{"formula": "gas-phase reaction TiCp2Me2 + NH3 → TiCp2Me(NH2) + CH4", "xc": "PBE0-D3(BJ)", "modulus of the imaginary harmonic frequency of the transition structure [cm⁻¹]": 1347, "N-H distance of the breaking bond at the TS [Å]": 1.294, "Ti-C distance of the breaking bond at the TS [Å]": 2.590, "transition-state C-H bond length (bond being formed) [Å]": 1.361, "transition-state Ti-N bond length (bond being formed) [Å]": 2.229}
{"formula": "surface reaction SiHI(a) → SiH(a) + I(a) on the Si termination of TiSi(210) (unit cell axes b < c < a)", "xc": "RPBE//rev-vdW-DF2", "remark": "not checked against measurements", "reaction energy at infinite separation of the adsorbed species [eV]": 0.17}
{"formula": "tetragonal (P42/nmc) phase of HfO₂ doped with Sc on 18.8% of cation sites, with 4.69% of the O sites vacant for charge compensation", "case": "σ = 0, single SQS configuration, Hf₂₆Sc₆O₆₁", "xc": "HSE", "remark": "not checked against measurements; the tetragonal cell is distorted, and is tetragonal only on average; nearer to cubic than to tetragonal", "mean optical dielectric constant": 4.35}
{"formula": "R-type MoS₂ homobilayer with AbA BcB stacking", "case": "site order: bottom to top, uppercase = anion", "xc": "rev-vdW-DF2", "remark": "not checked against measurements", "ΔV (top vacuum − bottom vacuum) [mV]": -62.6, "wavenumber of the rigid-layer shear mode [cm⁻¹]": 22.6, "ω_LBM (rigid layers) [cm⁻¹]": 37.1, "ΔEVB at K (two highest valence bands) [meV]": 68, "ΔV (electrostatic potential averaged over atomic sites, top layer − bottom layer) [mV]": -60.9}
{"formula": "w-Zn₀.₆₇Mg₀.₃₃O with 12.5% Y and 6.25% compensating vacancies on the cation sublattice", "case": "zero pressure, one Zn₂₃Mg₁₆Y₆O₄₈ SQS, single-domain state", "xc": "r2SCAN+rVV10", "remark": "not checked against measurements", "piezoelectric coefficient e33 [C/m²]": 1.58, "piezoelectric coefficient e31 [C/m²]": -0.71, "piezoelectric coefficient e15 [C/m²]": -0.65, "e31,f piezoelectric coefficient of a substrate-clamped film [C/m²]": -1.60}
{"formula": "dissociative attachment of a free electron to WOCl₄(OH₂) (gas phase, products WOCl₃(OH₂)⁻ and Cl)", "xc": "ωB97M-V//ωB97X-D3(BJ)", "remark": "not checked against measurements; far from the other functionals; a ground state's spin is unsure", "0 K thermochemical threshold energy [eV]": 0.47}
{"formula": "gaseous CrBr", "case": "name: chromium monobromide", "xc": "PBE0-D3(BJ)//ωB97X-D3(BJ)", "remark": "not checked against measurements; a ground state's spin is unsure", "AEA [eV]": 1.24, "VDE of the anion [eV]": 1.42}
{"formula": "gas-phase dissociative electron attachment e⁻ + ZnMe(CH2Ph) → ZnMe⁻ + CH2Ph", "xc": "ωB97M-V//ωB97X-D3(BJ)", "remark": "not checked against measurements", "0 K thermochemical threshold energy [eV]": 1.82}